When the transition state of the gas-phase protolysis Sc(Me-amd)Cp2 + HCl → Sc(Me-amd)CpCl + CpH (singlet path; Me-amd: N,N'-dimethylacetamidinate) is calculated with ωB97X-D3(BJ), the Sc-C distance (breaking bond) is 2.57 Å, the Sc-C Mayer bond order (breaking bond) is 1.22, the H-Cl distance (breaking bond) is 1.53 Å, the H-Cl Mayer bond order (breaking bond) is 0.48, the Sc-Cl distance (forming bond) is 2.83 Å and the Sc-Cl Mayer bond order (forming bond) is 0.48.